Simulation summary

bare Co(0001) slab, dicarbonyl(cyclopentadienyl)cobalt adsorbed on a full inhibitor layer of acetylacetone (enol) (bound by Hacac → C5H7O2* + ½ H2; 2.7 per nm²), 1.47 nm² periodic slab model
functional: r2SCAN+rVV10
d_min(Co_molecule–H_inhibitor): 3.09 Å
z-position of the precursor Co relative to the top heavy atom of the undisturbed layer: 2.9 Å
adsorbate net charge from Bader analysis: 0.00 e

bare Cu(111) slab, dicarbonyl(cyclopentadienyl)cobalt adsorbed on a full inhibitor layer of butanethiol (bound by BuSH → C4H9S* + ½ H2; 6.1 per nm²), 1.48 nm² periodic slab model
functional: r2SCAN+rVV10
d_min(Co_molecule–H_inhibitor): 3.19 Å
z-position of the precursor Co relative to the top heavy atom of the undisturbed layer: 3.4 Å
adsorbate net charge from Bader analysis: 0.00 e